cubic AgCo2Nb (Fm-3m) by PBEsol -> reflectance at 589 nm 56.01 %, real refractive index (589 nm) 3.862, real refractive index (193 nm) 1.018
BaBiO3 (Pm-3m), at 2 GPa by LDA -> reflectance at 589 nm 7.388 %, real refractive index (589 nm) 1.716, k at 589 nm 0.188, real refractive index (193 nm) 2.321, k at 193 nm 1.382
tetragonal CdPbSeTe (P4/nmm) by PBEsol -> reflectance at 589 nm 60.42 %, k at 589 nm 3.759, real refractive index (193 nm) 1.274, k at 193 nm 1.726
monoclinic Cu2MgSSe3Si (Cm) by LC-ωPBE -> reflectance at 589 nm 11.73 %, real refractive index (589 nm) 2.042, k at 589 nm 0.000, real refractive index (193 nm) 2.410, k at 193 nm 0.000
tetragonal InLa2Pb3Pt4 (P-4m2) by r2SCAN (remark: doubtful) -> reflectance at 589 nm 56.02 %, k at 589 nm 3.047
orthorhombic ordered Cs2SrCl2I0.5Br1.5 (Amm2) by PBEsol (remark: doubtful) -> reflectance at 589 nm 8.073 %, real refractive index (589 nm) 1.794, k at 589 nm 0.000, k at 193 nm 0.790
AgAlSe2 (Amm2) by r2SCAN -> reflectance at 589 nm 22.05 %, real refractive index (589 nm) 2.745, k at 589 nm 0.246, real refractive index (193 nm) 2.216, k at 193 nm 1.918; vs experiment: AgAlSe2 (chalcopyrite, I-42d): refractive index = 2.47
orthorhombic ordered Ba0.25Sr0.75O2 (Pmm2) by DD-r2SCANH -> reflectance at 589 nm 4.959 %, real refractive index (589 nm) 1.573, k at 589 nm 0.000, real refractive index (193 nm) 1.753, k at 193 nm 0.005
monoclinic NbNi2PdSi4 (Pm) by r2SCAN -> reflectance at 589 nm 50.33 %, real refractive index (589 nm) 3.459, k at 589 nm 2.823, real refractive index (193 nm) 2.019, k at 193 nm 2.481
tetragonal ordered Mg0.2Cd0.4Zn0.4O (I-4m2), +1.6% (001) biaxial strain, out-of-plane dimension fixed by HSE06 -> reflectance at 589 nm 16.61 %, real refractive index (589 nm) 2.352, k at 589 nm 0.218, real refractive index (193 nm) 1.889, k at 193 nm 0.447
Cu3Sn (P63/mmc), -2.4% biaxial strain in the (11-20) plane by PBEsol -> reflectance at 589 nm 63.40 %, real refractive index (589 nm) 2.777, k at 589 nm 4.010, real refractive index (193 nm) 1.168, k at 193 nm 2.138
ZrAg5 (P4/mmm) by r2SCAN -> reflectance at 589 nm 76.00 %, real refractive index (589 nm) 1.263, k at 589 nm 3.990, k at 193 nm 1.519
trigonal MoS2Se4Sn2 (P3m1), pressure: 4.5 GPa by rev-vdW-DF2 -> reflectance at 589 nm 43.28 %, real refractive index (589 nm) 4.243, k at 589 nm 1.560, real refractive index (193 nm) 1.573, k at 193 nm 2.385
tetragonal B2V3 (P4/mbm), +1.6% (001) biaxial strain by r2SCAN (remark: doubtful: two programs disagree under PBEsol) -> reflectance at 589 nm 53.78 %, k at 589 nm 3.159, k at 193 nm 2.572
NiAuAl4 (P3m1) by PBEsol -> reflectance at 589 nm 72.08 %, real refractive index (589 nm) 2.534, k at 589 nm 4.880, real refractive index (193 nm) 0.720, k at 193 nm 2.047
hexagonal AlAsN5P5 (P-6m2) by rev-vdW-DF2 -> reflectance at 589 nm 46.95 %, real refractive index (589 nm) 3.244, k at 589 nm 2.539, real refractive index (193 nm) 1.550, k at 193 nm 2.105
monoclinic ordered NbMo0.5W0.5Se4 (Pm), -1% (001) biaxial strain by rev-vdW-DF2 -> reflectance at 589 nm 41.15 %, real refractive index (589 nm) 4.396, k at 589 nm 0.872, real refractive index (193 nm) 1.409, k at 193 nm 2.262
cubic Cr7Si (Pm-3) by r2SCAN -> reflectance at 589 nm 64.81 %, real refractive index (589 nm) 4.202, k at 589 nm 4.551, real refractive index (193 nm) 1.185, k at 193 nm 2.546
V3Ta5 (P4/mmm) by r2SCAN (remark: doubtful: two programs disagree under PBEsol) -> reflectance at 589 nm 44.81 %, real refractive index (589 nm) 2.880, k at 589 nm 2.412
tetragonal AgCuHgSe4Si (I-4) by optPBE-vdW -> reflectance at 589 nm 27.22 %, real refractive index (589 nm) 2.896, k at 589 nm 0.859, real refractive index (193 nm) 1.984, k at 193 nm 1.675
Li8Ag (I4/mmm) by r2SCAN-L -> reflectance at 589 nm 92.66 %, real refractive index (589 nm) 0.209, k at 589 nm 3.152, real refractive index (193 nm) 0.540, k at 193 nm 0.913
orthorhombic NO2SrTa (Pmc21) by r2SCAN (remark: doubtful: two programs disagree under PBEsol) -> reflectance at 589 nm 22.03 %, k at 193 nm 1.326
Fr2NiH4 (I4/mmm) by PBEsol -> reflectance at 589 nm 12.62 %, real refractive index (589 nm) 2.062, k at 589 nm 0.252, real refractive index (193 nm) 1.712, k at 193 nm 0.762
hexagonal MoS4Se2Ta2 (P-6m2), +1.5% (0001) biaxial strain by rev-vdW-DF2 -> reflectance at 589 nm 35.12 %, real refractive index (589 nm) 3.804, k at 589 nm 0.613, real refractive index (193 nm) 2.066, k at 193 nm 1.985